Calculated properties

* amorphous gallium zinc oxide with an atomic Ga:Zn ratio of 2:1, Zn atom (neighbours O at 1.87, 1.92 and 1.93 Å; nearest metal Ga at 3.01 Å; 2.61 Å from the defect) at an O vacancy (charge +2; the missing O was bonded to 2 Ga and 1 Zn; nearest metals Zn at 2.6 Å, Zn at 3.0 Å, Ga at 3.1 Å, Ga at 3.2 Å and Ga at 3.6 Å): LAK ΔSCF on r2SCAN geometries (remark: not checked against measurements; a learned potential made the glass; without the cell's charged background, about 0.2 eV higher per unit of positive charge) core-level Zn 2p binding-energy shift (relative to its element's mean in the defect-free film) 1.01 eV
* Ta on a Si site at the Σ5 (310)[001] symmetric tilt grain boundary of CaF2-type CoSi<sub>2</sub>, one segregated atom for every 0.89 nm² of boundary: DFT (PBEsol) (remark: not checked against measurements; the solute relaxes over 1 Å off that site) segregation energy from a substitutional site in bulk CoSi2 (negative if bound) (most stable site) -1.14 eV
* amorphous indium gallium oxide with an atomic In:Ga ratio of 1:2, O atom (bonded to 1 In and 2 Ga at 1.97 to 2.11 Å), non-defective cell, melt-quench realization 3: HSE06 on r2SCAN geometries (remark: such values missed their lab check; a learned potential made the glass) quadrupole coupling C_Q of ¹⁷O 3.90 MHz
* metathesis reaction SiH<sub>2</sub>I<sub>2</sub> + Al(C<sub>2</sub>H<sub>5</sub>)<sub>3</sub> → SiH<sub>2</sub>ICH<sub>2</sub>CH<sub>3</sub> + Al(C<sub>2</sub>H<sub>5</sub>)<sub>2</sub>I in the gas phase: ωB97X-D3(BJ) activation entropy at 298 K and 1 bar (from separated reactants, singlet path) -206.9 J/(mol K), zero-point contribution to the activation enthalpy (from separated reactants, singlet path) 9.6 kJ/mol
* cluster of 6 magnesium atoms on an octahedrally coordinated (1T) PtSe<sub>2</sub> monolayer: r2SCAN+rVV10 (remark: this method missed its lab check; reactions weren't searched for, so a lower one may exist) energy of a form that breaks surface bonds, relative to the lowest intact form -8.07 eV
* Si(111) fully capped with H on top Si sites, 5.2 nm⁻² of which have been exchanged for Cl, one impact of a neutral 25 eV Ar atom, incidence normal to the surface, impact site 0.1 Å from the uppermost Si atom, passing 0.10 Å from H sitting 1.5 Å above the top and 0.10 Å from Si sitting at the top, target at 0 K, depths relative to the host's topmost atom, positive down: r2SCAN molecular dynamics (remark: one trajectory, not a mean) depth of the projectile (at 1.2 fs) -4.44 Å, depth of the projectile (at 7.1 fs) -3.79 Å, depth of the projectile (at 13 fs) -3.15 Å, depth of the projectile (at 19 fs) -2.53 Å, depth of the projectile (at 22.2 fs) -2.23 Å, depth of the projectile (at 26.2 fs) -1.91 Å
* Si(OCH<sub>3</sub>)<sub>4</sub> + HCOOH → Si(OCH<sub>3</sub>)<sub>3</sub>(OCHO) + CH<sub>3</sub>OH (gas-phase protonolysis): transition-state theory with Eckart tunneling on PBE0-D3(BJ)//ωB97X-D3(BJ) (remark: the same calculation in ωB97M-V missed its lab check on rates) log10 of the rate constant in cm³ molecule⁻¹ s⁻¹ (100 °C, high-pressure limit) -21.5, log10 of the rate constant in cm³ molecule⁻¹ s⁻¹ (200 °C, high-pressure limit) -20.3, log10 of the rate constant in cm³ molecule⁻¹ s⁻¹ (300 °C, high-pressure limit) -19.4, log10 of the rate constant in cm³ molecule⁻¹ s⁻¹ (400 °C, high-pressure limit) -18.8
* MgZn<sub>7</sub>Se<sub>8</sub> in F-43m, gallium-on-zinc substitution (Ga<sub>Zn</sub>), ordered alloy, site 24g, 4 × Se at ⟨d⟩ = 2.46 Å, defect-favouring growth conditions, Δμ(Ga) = 0 eV and Δμ(Zn) = -0.32 eV vs. the elements: r2SCAN with HSE06 band edges (remark: not checked against measurements) formation energy with Fermi level at valence band top (charge +1) -1.21 eV, formation energy with Fermi level at valence band top (charge -1) 3.79 eV, formation energy with Fermi level in mid gap 0.04 eV